Simulation summary

| Compound | Symmetry | Method | Result |
|---|---|---|---|
| Br2 Cl1 Rb1 | R3m | r²SCAN+rVV10 | Bader volume averaged over Rb sites 28.1 Å^3; Bader volume averaged over Br sites 33.2 Å^3; Bader volume averaged over Cl sites 31.0 Å^3 |
| Mg2PdAu2 | C2/m | r2SCAN | Pd 4d partial density of states at the Fermi level per eV per Pd atom 0.14; Au 5d partial density of states at the Fermi level per eV per Au atom 0.046 |
| Ba2RhPt | Amm2 | r2SCAN | 400–700 nm absorption cross section per volume of a sphere in water in the small-particle limit 14 μm²/μm³; 700–1350 nm absorption cross section per volume of a sphere in water in the small-particle limit 5.3 μm²/μm³ |
| Al3 W1 | C2/m | r2SCAN | 400–700 nm absorption cross section per volume of a sphere in water in the small-particle limit 6.2 μm²/μm³; 700–1350 nm absorption cross section per volume of a sphere in water in the small-particle limit 2.1 μm²/μm³ |
| Au1 Pt2 Ti2 | P4/mbm | r2SCAN | bare intraband plasma frequency ħω_p 3.66 eV; smallest principal value of unscreened ħω_p 3.45 eV; lowest-energy plasmon 11.55 eV; solar absorptance at zero transmittance 43 %; visible transmittance T_vis at a film thickness of 10 nm 22 %; width of the hyperbolic region 0.00 eV |
| Ag4P3Se4 | P-1 | r2SCAN | density-of-states mass of conduction electrons 0.82 m0; effective density of states in the conduction band at room temperature 1.8e+19 per cm³; energy separation between the two lowest conduction bands 0.41 eV; effective mass of a hole (m*_h) 1.8 m0; m*_DOS,h 3.5 m0; 300 K effective density of valence-band states N_V 1.7e+20 per cm³ |
| Cl2 F1 Fe1 K1 | P4/mmm | r²SCAN+U | total magnetic moment per atom 0.00 μB per atom |
| O6 Sc2 Se1 | P321 | r2SCAN | single-crystal elastic constant C11 276 GPa; single-crystal elastic constant C12 122 GPa; single-crystal elastic constant C13 131 GPa; single-crystal elastic constant C33 251 GPa; single-crystal elastic constant C44 77.0 GPa; single-crystal elastic constant C14 -0.8 GPa |